DFT results

| Crystal | Symmetry | Functional | Result |
|---|---|---|---|
| As | P-3m1 | r2SCAN+rVV10 | plasma frequency 1.66 eV; square root of the mean-square Fermi velocity 4.96 ×10⁵ m/s; ρ0λ product 91.3 ×10⁻¹⁶ Ω m²; minimum plasma frequency 1.59 eV; Drude plasma energy (maximum over directions) 1.81 eV; electrical resistivity times electron mean free path (ρ·λ) for transport along the best axis 82.3 ×10⁻¹⁶ Ω m² |
| orthorhombic TlAgF4 | Cmmm | r2SCAN meta-GGA | density-of-states mass of conduction electrons 0.56 m_0; Nc at 300 K 1.1e+19 per cm³; hole effective mass 5.9 m_0; density-of-states mass md* for holes 14 m_0; effective density of states for holes at T = 300 K 1.3e+21 per cm³; energy separation between the two highest valence bands 0.05 eV |
| hexagonal W2TeS3 | P-6m2 | r2SCAN+rVV10 | slope of Eg versus pressure 8.7 meV/GPa; calculated change in band gap per unit volumetric strain -0.35 eV; calculated V(∂Eg^dir/∂V) -1.68 eV; bulk modulus 40.3 GPa |
| monoclinic Cs3Sc2As3 | P2_1/m | r2SCAN+rVV10 | average atomic basin volume of cesium from Bader analysis 40.4 Å^3; average atomic basin volume of scandium from Bader analysis 13.0 Å^3; average atomic basin volume of arsenic from Bader analysis 46.7 Å^3 |
| monoclinic C2H12MoN6O4 | P2_1/m | r2SCAN+rVV10 | dNN(N–H) 1.01 Å; dNN(C–N) 1.33 Å; dNN(Mo–O) 1.76 Å |
| monoclinic C7H5Cl2NS | P2_1/c | r2SCAN+rVV10 shifted to the HSE06 gap | direct absorption edge (α = 1 μm⁻¹) 3.91 eV; calculated energy difference ΔE (absorption onset minus band gap) 0.13 eV; direct absorption edge (α = 10 μm⁻¹) 4.13 eV; direct contribution to the absorption coefficient at 589 nm 0.00 per μm; theoretical maximum power conversion efficiency of a 0.5 μm thick solar cell from direct absorption 0.1 % |
| rhombohedral PdHf3S6 | R-3 | HSE06 hybrid DFT | calculated energy gap 0.1 eV |
| Sc2Ni2Sn | P4/mbm | r2SCAN meta-GGA | Sc 3d PDOS at EF (states/eV/Sc atom) 0.82; Ni 3d PDOS at EF (states/eV/Ni atom) 0.40; Sn 5s PDOS at EF (states/eV/Sn atom) 0.030; Sn 5p PDOS at EF (states/eV/Sn atom) 0.33 |
| trigonal FrP3O8 | P-3 | r2SCAN meta-GGA | slope of Eg versus pressure 117 meV/GPa; calculated change in band gap per unit volumetric strain -5.70 eV; calculated V(∂Eg^dir/∂V) -6.52 eV; bulk modulus 48.6 GPa |
| monoclinic C3H6N7NaO2 | C2/c | r2SCAN+rVV10 | H 1s orbital occupancy per atom 0.5; normalized first moment of the occupied H 1s projected density of states about the VBM -6.44 eV |
| trigonal InGeTe3 | P-31m | r2SCAN shifted to the HSE06 gap + spin-orbit coupling | n∞ 3.45; electronic dielectric constant 11.9; index of refraction n for 589 nm light 4.15; double refraction at long wavelengths 0.388; optical anisotropy Δn (589 nm) 1.176; direct absorption edge (α = 1 μm⁻¹) 1.39 eV |
| tetragonal RhAuZn2 | P4/mmm | r2SCAN meta-GGA | D(EF) with spin-orbit interaction 0.18 per eV per atom |